| crystal | symmetry | method | result | measured |
|---|---|---|---|---|
| Heusler ScPd2Al | #225 | DFT-LDA | ρ 7.78 g/cc; E_hull (compound itself excluded from the hull) -33 meV/atom; total density of states (TDOS) at EF 0.47 per eV per atom | - |
| Ba2Ag12In7 | #174 | r²SCAN | ρ 8.35 g/cc; E_hull (compound itself excluded from the hull) 46 meV/atom; E_coh per atom 2.82 eV per atom; total density of states (TDOS) at EF 0.29 per eV per atom | - |
| Sc35CuSb18P18 | #156 | r²SCAN | ρ 4.61 g/cc; E_hull (compound itself excluded from the hull) 46 meV/atom; E_coh per atom 4.82 eV per atom; total density of states (TDOS) at EF 0.29 per eV per atom | - |
| CaFe5As3 | P21/m | r²SCAN | ρ 6.62 g/cc; E_hull (compound itself excluded from the hull) 41 meV/atom; E_coh per atom 4.10 eV per atom; total density of states (TDOS) at EF 0.40 per eV per atom | - |
| Hg8Zn3RhSe12 | P1 | r2SCAN+rVV10 | ρ 7.41 g/cc; E_hull (compound itself excluded from the hull) 96 meV/atom; E_coh per atom 2.38 eV per atom | - |
| AgSbSe3 | #62 | r2SCAN+rVV10 | ρ 5.73 g/cc; E_hull (compound itself excluded from the hull) 108 meV/atom; E_coh per atom 2.90 eV per atom; total density of states (TDOS) at EF 0.15 per eV per atom | - |
| Mg2SnO4 | Imma | r2SCAN+rVV10 | ρ 4.85 g/cc; E_hull (compound itself excluded from the hull) 81 meV/atom; E_coh per atom 5.13 eV per atom | Mg2SnO4 (spinel, Fd-3m): density 4.864 g/cm³ (X-ray density) |
| P-AuBr | - | r2SCAN+rVV10 | ρ 8.41 g/cc; E_hull (compound itself excluded from the hull) 1 meV/atom; E_coh per atom 2.72 eV per atom | AuBr (phase not stated): cohesive energy 494 kJ/mol (heats of formation); AuBr (tetragonal): density 8.2 g/cm³ (298 K) |
| HfTi5N6 | C2/m | r²SCAN | ρ 7.03 g/cc; E_hull (compound itself excluded from the hull) 21 meV/atom; E_coh per atom 6.79 eV per atom; total density of states (TDOS) at EF 0.41 per eV per atom | - |
| ordered GeSe0.5S0.5 | #26 | r2SCAN+D4 | ρ 4.70 g/cc; E_hull (compound itself excluded from the hull) 23 meV/atom | - |
| PaFeSb2 | #129 | r2SCAN+rVV10 | ρ 10.02 g/cc; E_hull (compound itself excluded from the hull) 59 meV/atom; E_coh per atom 4.76 eV per atom; total density of states (TDOS) at EF 0.70 per eV per atom | - |
| Mo9O26 | #13 | r2SCAN+U | ρ 4.24 g/cc; E_hull (compound itself excluded from the hull) -1 meV/atom | - |
| Ti5In | Cmmm | r²SCAN | ρ 5.44 g/cc; E_hull (compound itself excluded from the hull) 7 meV/atom; total density of states (TDOS) at EF 0.78 per eV per atom | - |
| AgCd2GaS4 | #3 | r²SCAN | ρ 4.70 g/cc; E_hull (compound itself excluded from the hull) 33 meV/atom; E_coh per atom 3.14 eV per atom | AgCd2GaS4 (orthorhombic, Pmn21): density 4.726 g/cm³ (X-ray density) |
| Tb2MnIr3 | P63/mmc | r²SCAN | ρ 14.78 g/cc; E_hull (compound itself excluded from the hull) 16 meV/atom; total density of states (TDOS) at EF 0.65 per eV per atom | - |
| chalcopyrite BeSnAs2 | - | r²SCAN | ρ 5.18 g/cc; E_hull (compound itself excluded from the hull) -73 meV/atom; E_coh per atom 3.45 eV per atom | - |